Cl at the O position (Cl<sub>O</sub>) in In<sub>2</sub>CO (space group P3m1) (1 in 9) was studied in r²SCAN, where its substitution energy equals 2.19 eV.
Within PET-MAD-S 1.6 (machine-learned potential), a neutral Ag-on-Ca antisite in CaAg (space group Cmcm) (24-atom cell, Ag-rich) is found to have a formation energy of 0.60 eV.
Within GGA-PBE, Si<sub>2</sub>C (space group C222<sub>1</sub>) is found to have a volume of 12.4 Å³ per atom.
Ta substituting for Pb in Ba2PbHfO6 (space group Fm-3m) (1 in 4) was studied in SCAN (remark: doubtful: it includes the strain energy of another functional's geometry), where its substitution energy equals -6.76 eV.
In<sub>2</sub>GaAlN<sub>4</sub> (space group Cm) was studied in PBE+D4, where its theoretical smallest direct gap equals 0.728 eV.
Sb substituting for Se in Cd3SeTe2 (space group Cm) (1 in 5) was studied in GGA-PBE, where its lattice constant a equals 7.986 Å, its lattice constant b equals 13.75 Å, its lattice constant c equals 4.618 Å, its mean distance from the doped site to its 4 nearest neighbours equals 2.791 Å and its change in volume per atom equals 1.068 %.
Ni<sub>2</sub>Ge (space group P6<sub>3</sub>/mmc) was studied in SCAN, where its density of states within about 0.4 eV of the Fermi level equals 0.559 states/eV per atom.
Within GGA-PBE, Ta<sub>2</sub>WMo<sub>2</sub>C<sub>5</sub> (space group P3m1) is found to have a density of states within about 0.4 eV of the Fermi level of 0.414 states/eV per atom.
The (111) surface of fluorite-type CoSi2 (space group Fm-3m) (12.3 Å film) was studied in GGA-PBEsol, where its mean distance to the nearest neighbour equals 2.280 Å, its distance between the film's outermost nuclei equals 10.48 Å and its shortest distance between two atoms equals 2.266 Å.
The (100) surface of D022 TiAl3 (space group I4/mmm) (3.8 Å film) was studied in r²SCAN (remark: doubtful: it includes the strain energy of another functional's geometry), where its surface energy equals 1.92 J/m².
Al2PAs (space group R3m) was studied in RPBE, where its theoretical smallest direct gap equals 2.318 eV.
Within TPSS, rock-salt TiN (space group Fm-3m) is found to have a density of states within about 0.4 eV of the Fermi level of 0.392 states/eV per atom.
Within HSE, GaB4N5 (space group R3m) is found to have a theoretical widest gap near the Fermi level of 3.568 eV and a theoretical gap between filled and empty levels of 3.568 eV.
Zr at the Sc position (Zr<sub>Sc</sub>) in ScGa<sub>2</sub>AlN<sub>4</sub> (space group P3m1) (1 in 4) was studied in GGA-PBE (remark: doubtful), where its net spin moment of the cell equals 0.125 μB and its largest spin moment on one atom equals 0.011 μB.
Within optB88-vdW, a two-dimensional structure of ScNbS<sub>4</sub> (space group P2/m) (1 layer) is found to have a formation energy of -1.50 eV per atom.
A film with its surfaces parallel to the (110) planes of ThSiO<sub>4</sub> (about 13 Å thick, with S for the outermost O) was studied in GGA-PBEsol, where its electron affinity equals 3.87 eV.
VW2Ge3Si3 (space group Cm) was studied in GGA-PBEsol, where its density of states within about 0.4 eV of the Fermi level equals 0.294 states/eV per atom.
Within GGA-PBE, a two-dimensional structure of Hf<sub>2</sub>ZrTiS<sub>8</sub> is found to have an ionization energy of 6.08 eV.
Within GGA-PBE, the (110) surface plane of TiVSi<sub>4</sub> (space group F222) (6.1 Å film) is found to have a surface energy of 2.36 J/m².
Within PBEsol+D3(BJ), the (010) surface plane of orthorhombic LiInSe<sub>2</sub> (4.2 Å film) (remark: doubtful: it includes the strain energy of another functional's geometry) is found to have a surface energy of 0.56 J/m².
Within LDA, a two-dimensional structure of Sn<sub>3</sub>PtSe<sub>8</sub> (space group C2/m) (1 layer) (remark: doubtful: it includes the strain energy of another functional's geometry) is found to have a formation energy of -0.31 eV per atom.
The (101) surface plane of CoIrSi<sub>4</sub> (space group P4/mmm) (12.8 Å film) was studied in vdW-DF (remark: doubtful: it includes the strain energy of another functional's geometry), where its surface energy equals 1.07 J/m².
Within LDA, the (010) surface plane of CuGaSSe (space group Cc) (3.8 Å film) is found to have an ionization energy of 5.79 eV.
The (0001) surface plane of Pt<sub>2</sub>Sn<sub>3</sub> (space group P6<sub>3</sub>/mmc) (19.5 Å film) was studied in LDA (remark: doubtful: it includes the strain energy of another functional's geometry), where its surface energy equals 0.97 J/m².
ordered Ta<sub>0.25</sub>Nb<sub>0.75</sub>P (space group Pmm2) was studied in PET-OMat-S (machine-learned potential), where its elastic Debye temperature equals 523.7 K.
Within optB88-vdW, a sheet of Ta3NbS8 (space group P-3m1) (3 layers) (remark: doubtful) is found to have a density of states within about 0.2 eV of the Fermi level of 0.511 states/eV per atom.
Within r²SCAN+rVV10, YCI (space group C2/m) is found to have a formation energy of -1.23 eV per atom.
Within GGA-PBEsol, GdCo3Ni2 (space group P6/mmm) is found to have a density of states within about 0.4 eV of the Fermi level of 1.311 states/eV per atom, a spin polarisation near the Fermi level of -54.76 %, a largest spin moment on one atom of 6.672 μB and an energy of mixing from GdCo5 and GdNi5 in the P6/mmm structure of 6.832 meV/atom.
The (11-20) surface of CdCoTe2 (space group R3m) (6.4 Å film) was studied in GGA-PBEsol (remark: not the ground state), where its distance between the film's outermost nuclei equals 4.748 Å.
In experiments on CsCl (Pm-3m), the band gap is 8.4 eV (approximate, exciton absorption not clearly separated, optical absorption). alpha-CsCl (space group Pm-3m) was studied in r²SCAN, where its theoretical band gap equals 5.91 eV.
Experiment gives MoN (phase not stated) a work function of 5.33 eV (capacitor top electrode material). Within r²SCAN, the (10-10) surface plane of MoN (space group P6<sub>3</sub>/mmc) (9.9 Å film) is found to have a work function of 4.79 eV.
SiGeO4 (space group C2221) was studied in mBJ, where its theoretical band gap equals 6.90 eV.